First-principles data

compound, method, remark, result
In3Cu/a-HfO2 interface, r²SCAN with HSE06 band edges, a learned potential made the glass; doubtful, barrier height Φ_Bp 3.807 eV
a-Mg2Ta2O7 gate dielectric on GaN, r²SCAN with hybrid band edges, a learned potential made the glass, ΔE_v (barrier for holes) 1.474 eV
"crystalline Nb3TaC4/a-HfO2 interface, interfacial oxygen 7 nm⁻²", r²SCAN with HSE06 band edges, a learned potential made the glass; doubtful, barrier height Φ_Bp 3.802 eV
amorphous Ta0.9Si0.1O2.45 on 4H-SiC, r²SCAN with hybrid band edges, a learned potential made the glass, ΔE_v (barrier for holes) 2.338 eV
"crystalline HfNbC2/a-HfO2 interface, interfacial oxygen 4.5 nm⁻²", r²SCAN with HSE06 band edges, a learned potential made the glass; doubtful, barrier height Φ_Bp 4.204 eV
"crystalline HfAlN2/a-HfO2 interface, interfacial oxygen 4.5 nm⁻²", r²SCAN with HSE06 band edges, a learned potential made the glass; doubtful, barrier height Φ_Bp 4.379 eV
"crystalline Tc3Re/a-HfSiO4 interface, interfacial oxygen 7 nm⁻²", r²SCAN with HSE06 band edges, a learned potential made the glass; doubtful, barrier height Φ_Bp 3.456 eV
"crystalline W3ZrC4/a-Al2O3 interface, interfacial oxygen 7 nm⁻²", r²SCAN with HSE06 band edges, a learned potential made the glass; doubtful, barrier height Φ_Bp 4.063 eV
crystalline Hf3YC4 on amorphous ZrO2 with 2 O/nm² between them, r²SCAN with HSE06 band edges, a learned potential made the glass; doubtful, barrier height Φ_Bp 4.381 eV
"crystalline Nb3TaC4/a-Al2O3 interface, interfacial oxygen 7 nm⁻²", r²SCAN with HSE06 band edges, a learned potential made the glass; doubtful, barrier height Φ_Bp 3.684 eV
PdTi/a-SiO2 interface, r²SCAN with HSE06 band edges, a learned potential made the glass; doubtful, barrier height Φ_Bp 5.019 eV
"crystalline AlTi/a-ZrO2 interface, interfacial oxygen 4.5 nm⁻²", r²SCAN with HSE06 band edges, a learned potential made the glass; doubtful, barrier height Φ_Bp 4.024 eV